First-principles data

gaseous WOCl4(py)⁺ (doublet, cation of: tetrachlorooxo(pyridine)tungsten) was studied in ωB97X-D3(BJ), where its W–O separation equals 1.664 angstrom, its shortest distance from the central tungsten atom to a ligand chlorine atom equals 2.227 angstrom, its maximum W–Cl distance (central atom to ligand) equals 2.591 angstrom, its W–N separation equals 2.232 angstrom, its min ∠Cl-W-Cl equals 62 degrees and its ∠(Cl–W–Cl)_max equals 152 degrees. Within B3LYP-D4/C-PCM, the transition state for cleaving the W-O bond of the WO₂(OH)-OWO₂OH cluster model of WO₃ with water in aqueous solution (1 further explicit water, in pure water, hydrolysis; at this point: W-O breaks) is found to have a distance between the central W and the leaving O of 2.684 angstrom and an imaginary frequency magnitude of 67 cm-1. the first intermediate for W-O bond breaking with aqueous HF₂⁻ as the etching species (WO₃ represented by the WO₂(OH)-OWO₂OH cluster) (4 further explicit waters, etchant at 1 mol/L, a path on which the metal first binds the new group; at this point: with the bond whole and a new group other than water on the metal) was studied in B3LYP-D4/C-PCM, where its distance between the central W and the leaving O equals 1.869 angstrom, its W–F distance to the incoming group equals 1.945 angstrom and its angle of the new bond relative to the bond to the leaving group equals 152 degrees. the gas-phase protolysis WH2Cp2 + CH3CH2OH → WH2(CH3CH2O)Cp + CpH was studied in ωB97X-D3(BJ), where its W-O distance (new bond, first product) equals 1.83 angstrom, its Mayer bond order of the new W-O bond in the first product equals 1.17, its Hirshfeld partial charge on the W atom of the first product equals 0.31 e, its r_H–C (new bond in product 2) equals 1.11 angstrom and its Mayer bond order of the second product's new hydrogen–carbon bond equals 0.92.